DFT results

formula  space group  system  method  remark  result
hafnon (hafnium silicate)  -  F(O) defect, charge state +1  r2SCAN  -  Bader charge on a single Si atom at 1.7 Å from the defect centre 3.19 e; Bader charge on a single Hf atom at 2.3 Å from the defect centre 2.73 e; Bader charge on a single O atom at 2.4 Å from the defect centre -1.49 e; Bader charge on a single Hf atom at 2.5 Å from the defect centre 2.74 e; Bader charge on a single O atom at 2.5 Å from the defect centre -1.49 e; O Bader charge (mean of 4 atoms, 2.7 Å from defect centre) -1.48 e
formation of CF3⁻ and neutral CF3 by electron attachment to gas-phase C2F6  -  parent molecule: hexafluoroethane  r2SCAN-D4//ωB97X-D3(BJ)  not checked against measurements  thermochemical threshold at 0 K 2.28 eV
the gas-phase ion-pair formation e⁻ + MoCl2(CO) → MoCl2⁻ + CO⁺ + e⁻  -  -  ωB97M-V//ωB97X-D3(BJ)  not checked against measurements; a ground state's spin is unsure  thermochemical threshold at 0 K 12.84 eV
unimolecular decomposition of BFCl(g) to BF(g) and Cl(g)  -  -  B2GP-PLYP-D3(BJ)//ωB97X-D3(BJ)  not checked against measurements  bond cleavage energy at 0 K 2.89 eV
clean W(110) surface versus an a-HfO2 surface with 6.7 OH groups per nm²  -  initial uptake of tetrakis(dimethylamido)hafnium after the inhibitor C6H6 (100 Pa; a layer with a one-molecule gap in each cell wherever it stays), at 10 Pa precursor  transition-state theory on r2SCAN+rVV10 (no better than guessing on published processes)  this method missed its lab check on sticking probabilities; first steps on ideal surfaces, not a film's selectivity; one patch of a glass that a learned potential made; this approach missed its lab check on selectivity; uptake on W(110) is rough  log10 of the uptake rate ratio of W(110) to HfO2 at 150 °C -1.3; log10 of the uptake rate ratio of W(110) to HfO2 at 250 °C -3.1; log10 of the uptake rate ratio of W(110) to HfO2 at 350 °C -4.3
ordered Ga0.125Al0.875N  Cm, #8  B(i) defect, atomically ordered alloy, growth limit most favourable to defect formation, boron chemical potential of -1.45 eV measured from the element  r2SCAN with HSE06 band edges  a lower state may be missing; an unsure finite-size correction; not checked against measurements  defect formation energy of the +3 charge state for E_F at the valence band edge -1.24 eV; defect formation energy of the -3 charge state for E_F at the valence band edge 22.72 eV
Si(100)-(2×1) with the dangling bond of each dimer atom saturated by H  -  band of the Hf-N stretch of N bonded to two C and Hf (mixed with the rock of CH3 bonded to N; 2 modes per cell) at the reacting site after the step Si-H* + HfCp(NMe2)3 → Si-Hf(C5H5)(NMe2)2* + HNMe2, 1.2 nm² per periodic cell  PBEsol  the product may have lower forms  ⟨d⟩ of the stretching bonds 2.017 Å
reaction Al(Me-amd)(CH3)2* → Al(Me-amd)(CH3)* + CH3* on Cu(111)  -  Me-amd: N,N'-dimethylacetamidinate  harmonic transition-state theory on RPBE//rev-vdW-DF2  the reactant is unbound in this method, so this means little  log10 of the forward rate constant in s⁻¹ at 200 °C 9.7; log10 of the forward rate constant in s⁻¹ at 300 °C 10.4; log10 of the forward rate constant in s⁻¹ at 400 °C 10.8
gaseous TiCl(NH2)2  -  name: diamidochlorotitanium  ωB97X-D3(BJ)  -  distance between Ti and Cl 2.242 Å; centre-to-ligand Ti–N distance 1.894 Å; θ_Cl-Ti-N 121 °; angle N-Ti-N 118 °
Cl substituting for Ir at the metastable form of the coincidence interface of IrAl(110) with O-terminated α-quartz SiO2(0001)  -  one solute per 1.27 nm² of interface, lattice-matched at 10:6 surface cells with a 0° twist, mismatch strain of 1.4% and -0.6% taken up by SiO2  PBEsol  not checked against measurements; an idealized interface, with no sites tried inside the SiO2; the partner has distorted; the clean interface may be only metastable; the solute relaxes over 1 Å off that site  segregation energy at the most stable site, relative to a substitutional site in bulk IrAl (negative = favorable segregation) -5.25 eV
electron-attachment-induced fragmentation of vapor-phase HfFCl2 into HfFCl⁻ and neutral Cl  -  -  CCSD(T)//ωB97X-D3(BJ)  not checked against measurements  thermochemical threshold at 0 K 3.93 eV
indium zinc oxide (amorphous, 1 In per 1 Zn)  -  O atom (neighbours In at 2.07 Å (which has 5 O), Zn at 2.12 Å (4 O), In at 2.21 Å (6 O), In at 2.55 Å (5 O); 2.93 Å from the defect) at an O vacancy (charge +2; the missing O was bonded to 3 In; nearest metals In at 1.9 Å, In at 2.1 Å, In at 2.6 Å, Zn at 2.9 Å and Zn at 3.3 Å)  r2SCAN  not checked against measurements; a learned potential made the glass; without the cell's charged background, about 0.2 eV higher per unit of positive charge; with the core hole its sign may differ  initial-state chemical shift of the O 1s binding energy from its mean in the defect-free film 0.22 eV; initial-state oxygen 1s core-electron binding energy minus that of the same atom without the defect 0.45 eV